trigonal Ga3O14Si2Sr3Ta [P321] | r2SCAN, harmonic | frequency of the lowest-lying optic mode at the Brillouin-zone centre (r²SCAN, imaginary taken as negative) 63 1/cm | r2SCAN maximum zone-center phonon frequency without the nonanalytic correction 1000 1/cm | minimum r2SCAN phonon frequency at cell-doubling zone-boundary points (negative if imaginary) 55 1/cm | softest unstable phonon frequency calculated with the r2SCAN functional (negative, or 0 if there is none) 0 1/cm | maximum phonon frequency (r2SCAN) 1037 1/cm | mode-averaged phonon frequency ω_avg from the r2SCAN meta-GGA 396 1/cm
Li2CaSiO4 [I-42m] | r2SCAN+rVV10, harmonic | frequency of the lowest-lying optic mode at the Brillouin-zone centre (r²SCAN, imaginary taken as negative) 205 1/cm | r2SCAN maximum zone-center phonon frequency without the nonanalytic correction 892 1/cm | minimum r2SCAN phonon frequency at cell-doubling zone-boundary points (negative if imaginary) 115 1/cm | softest unstable phonon frequency calculated with the r2SCAN functional (negative, or 0 if there is none) 0 1/cm | maximum phonon frequency (r2SCAN) 1006 1/cm | mode-averaged phonon frequency ω_avg from the r2SCAN meta-GGA 451 1/cm
monoclinic Ca2LaO6Sb [P21/c] | r2SCAN, harmonic | frequency of the lowest-lying optic mode at the Brillouin-zone centre (r²SCAN, imaginary taken as negative) 50 1/cm | r2SCAN maximum zone-center phonon frequency without the nonanalytic correction 693 1/cm | minimum r2SCAN phonon frequency at cell-doubling zone-boundary points (negative if imaginary) -66 1/cm | softest unstable phonon frequency calculated with the r2SCAN functional (negative, or 0 if there is none) -66 1/cm | maximum phonon frequency (r2SCAN) 704 1/cm
rhombohedral Al2Mg3Se6 [R-3m] | r2SCAN+rVV10, harmonic | frequency of the lowest-lying optic mode at the Brillouin-zone centre (r²SCAN, imaginary taken as negative) 33 1/cm | r2SCAN maximum zone-center phonon frequency without the nonanalytic correction 480 1/cm | minimum r2SCAN phonon frequency at cell-doubling zone-boundary points (negative if imaginary) 12 1/cm | softest unstable phonon frequency calculated with the r2SCAN functional (negative, or 0 if there is none) 0 1/cm | maximum phonon frequency (r2SCAN) 481 1/cm | mode-averaged phonon frequency ω_avg from the r2SCAN meta-GGA 192 1/cm